Crystal; Case; Functional; Remark; Minimum log10 ratio of the uptake rate on Cu(111) to that on Ta2O5 at 150 °C; Minimum log10 ratio of the uptake rate on Cu(111) to that on Ta2O5 at 250 °C; Minimum log10 ratio of the uptake rate on Cu(111) to that on Ta2O5 at 350 °C; Upper bound for the uptake rate on Cu(111) relative to that on Ta2O5, as log10, at 150 °C; Upper bound for the uptake rate on Cu(111) relative to that on Ta2O5, as log10, at 250 °C; Upper bound for the uptake rate on Cu(111) relative to that on Ta2O5, as log10, at 350 °C
bare Cu(111) versus amorphous Ta2O5 with 4.7 OH per nm²; initial uptake of (cyclopentadienyl)trimethoxohafnium with no inhibitor, precursor at 10 Pa; transition-state theory on rev-vdW-DF2//r2SCAN+rVV10 (no better than guessing on published processes); "this method missed its lab check on sticking probabilities; first steps on ideal surfaces, not a film's selectivity; one patch of a glass that a learned potential made; the limits are for a further step that takes 1 s or no time; the slab has a lower form; this approach missed its lab check on selectivity"; -7.9; -10.0; -11.2; -6.7; -7.0; -6.9